Calculated properties

r²SCAN+rVV10 and r²SCAN gives Ba<sub>2</sub>YInTe<sub>5</sub> (barium yttrium indium telluride) (Cmc2<sub>1</sub>, #36) (remark: signs depend on the cell's orientation) a piezoelectric strain constant d15 of 2.3 pC/N, a piezoelectric strain constant d24 of 4.6 pC/N, a piezoelectric strain constant d31 of -0.2 pC/N, a piezoelectric strain constant d32 of 8.0 pC/N and a piezoelectric strain constant d33 of -3.5 pC/N. r²SCAN predicts that wurtzite ZnSe (P6<sub>3</sub>mc, #186) (remark: signs depend on the cell's orientation) has a piezoelectric strain constant d15 of -1.6 pC/N, a piezoelectric strain constant d31 of -0.5 pC/N and a piezoelectric strain constant d33 of 0.4 pC/N. r²SCAN+U and HSE06 gives gaudefroyite (Ca<sub>4</sub>Mn<sub>3</sub>O<sub>3</sub>(BO<sub>3</sub>)<sub>3</sub>(CO<sub>3</sub>)) (remark: signs depend on the cell's orientation) a piezoelectric strain constant d14 of -0.4 pC/N, a piezoelectric strain constant d15 of -1.0 pC/N, a piezoelectric strain constant d31 of -0.6 pC/N and a piezoelectric strain constant d33 of -1.2 pC/N. r²SCAN gives Hg<sub>3</sub>BeS<sub>4</sub> (mercury beryllium sulfide) (I-42m, #121) (remark: signs depend on the cell's orientation) a piezoelectric strain constant d14 of -24.9 pC/N and a piezoelectric strain constant d36 of -7.3 pC/N.